DFT results

According to DFT-PBEsol, a (100) slab of ZrTa₂Ga₉ (space group #12) (20.7 Å thick film) has an average nearest-neighbor distance of 2.658 Å, a slab thickness between the outermost nuclei of 18.98 Å and a shortest interatomic contact of 2.527 Å.

According to DFT-PBEsol, a (11-20) slab of ZrWN₂ (space group #187) (5.5 Å thick film) has an average nearest-neighbor distance of 2.099 Å, a slab thickness between the outermost nuclei of 4.328 Å and a shortest interatomic contact of 2.035 Å.

According to DFT (r2SCAN), a (010) slab of ZrNb₂CN₂ (space group #71) (9.0 Å thick film) has an average nearest-neighbor distance of 2.186 Å, a slab thickness between the outermost nuclei of 6.931 Å and a shortest interatomic contact of 2.115 Å.

According to DFT-PBEsol, the (001) surface of ScAlN2 (space group I41/amd) (8.4 Å film) has an average nearest-neighbor distance of 2.046 Å, a slab thickness between the outermost nuclei of 6.451 Å and a shortest interatomic contact of 1.913 Å.

At the DFT-PBE level, a slab model of the (0001) surface of ruthenium (approx. thickness 11 Å, Pt instead of the outermost Ru) shows an average nearest-neighbor distance of 2.651 Å, a thickness d from the bottommost to the topmost atom of 8.742 Å and a substituent–host NN distance in the slab of 2.778 Å.

At the DFT-PBEsol level, a (001) slab of rock-salt niobium monocarbide (17.8 Å thick film) shows an average nearest-neighbor distance of 2.185 Å, a slab thickness between the outermost nuclei of 15.69 Å and a shortest interatomic contact of 2.082 Å.

According to DFT-PBE, the (001) surface of Hf2ZrC3 (space group Immm) (9.9 Å film) has an average nearest-neighbor distance of 2.232 Å, a slab thickness between the outermost nuclei of 8.109 Å and a shortest interatomic contact of 2.175 Å.

According to DFT (r2SCAN), a (001) slab of MnP-type platinum monogermanide (9.1 Å thick film) has an average nearest-neighbor distance of 2.484 Å, a slab thickness between the outermost nuclei of 8.378 Å and a shortest interatomic contact of 2.447 Å.

According to DFT (r2SCAN), the (100) surface of TiWO4 (space group I-4m2) (3.9 Å film) has an average nearest-neighbor distance of 1.843 Å, a slab thickness between the outermost nuclei of 2.879 Å and a shortest interatomic contact of 1.751 Å.

At the rev-vdW-DF2 level, a sheet of Ge2SeTe (space group P21/m) (2 layers) shows an average nearest-neighbor distance of 2.687 Å.

According to DFT-PBE, a (001) slab of TaNb₂ (space group #69) (7.0 Å thick film) has an average nearest-neighbor distance of 2.810 Å, a slab thickness between the outermost nuclei of 4.543 Å and a shortest interatomic contact of 2.810 Å.

At the DFT-PBE level, the (001) surface of PtCo2Si6 (space group Immm) (5.8 Å film) shows an average nearest-neighbor distance of 2.295 Å, a slab thickness between the outermost nuclei of 3.897 Å and a shortest interatomic contact of 2.258 Å.

At the DFT-PBEsol level, a (11-20) slab of ordered Sn₀.₅Ge₀.₅Se₀.₅Te₀.₅ (space group #160) (8.3 Å thick film) shows an average nearest-neighbor distance of 2.679 Å, a slab thickness between the outermost nuclei of 6.447 Å and a shortest interatomic contact of 2.585 Å.

According to DFT-PBEsol, a (100) slab of TaSiAs (space group #129) (3.5 Å thick film) has an average nearest-neighbor distance of 2.468 Å, a slab thickness between the outermost nuclei of 3.170 Å and a shortest interatomic contact of 2.344 Å.

According to DFT-PBEsol, a (100) slab of β-silver selenide (4.5 Å thick film) has an average nearest-neighbor distance of 2.520 Å, a slab thickness between the outermost nuclei of 3.517 Å and a shortest interatomic contact of 2.485 Å.

According to DFT-PBEsol, a (100) slab of YSc₂InN₄ (space group #119) (4.6 Å thick film) has an average nearest-neighbor distance of 2.166 Å, a slab thickness between the outermost nuclei of 2.685 Å and a shortest interatomic contact of 2.084 Å.

At the DFT-PBEsol level, a (001) slab of WMo₂Si₆ (space group #21) (6.6 Å thick film) shows an average nearest-neighbor distance of 2.520 Å, a slab thickness between the outermost nuclei of 4.465 Å and a shortest interatomic contact of 2.441 Å.

According to DFT-PBE, a (11-20) slab of ZrTaN₂ (space group #187) (7.7 Å thick film) has an average nearest-neighbor distance of 2.123 Å, a slab thickness between the outermost nuclei of 6.172 Å and a shortest interatomic contact of 2.010 Å.

At the DFT-PBEsol level, a (11-20) slab of MoOs (space group #187) (5.5 Å thick film) shows an average nearest-neighbor distance of 2.561 Å, a slab thickness between the outermost nuclei of 3.921 Å and a shortest interatomic contact of 2.549 Å.

According to DFT-PBE, a (010) slab of ordered CaSn₀.₅Ge₀.₅ (space group #38) (4.7 Å thick film) has an average nearest-neighbor distance of 2.834 Å, a slab thickness between the outermost nuclei of 2.972 Å and a shortest interatomic contact of 2.728 Å.

At the DFT-PBEsol level, the (11-20) surface of RuCoNiAl6 (space group P3m1) (8.1 Å film) shows an average nearest-neighbor distance of 2.398 Å, a slab thickness between the outermost nuclei of 6.229 Å and a shortest interatomic contact of 2.341 Å.

At the DFT-PBEsol level, a slab model of the (010) surface of iron diantimonide (approx. thickness 13 Å, Sn instead of the outermost Sb) shows an average nearest-neighbor distance of 2.508 Å, a thickness d from the bottommost to the topmost atom of 11.18 Å and a substituent–host NN distance in the slab of 2.501 Å.

According to DFT-PBEsol, the (110) surface of TiRuNiGa (space group P4mm) (8.7 Å film) has an average nearest-neighbor distance of 2.496 Å, a slab thickness between the outermost nuclei of 6.919 Å and a shortest interatomic contact of 2.431 Å.

According to DFT-PBE, a (001) slab of ordered Zr₀.₂Ti₀.₈N (space group #87) (4.3 Å thick film) has an average nearest-neighbor distance of 2.094 Å, a slab thickness between the outermost nuclei of 2.273 Å and a shortest interatomic contact of 2.077 Å.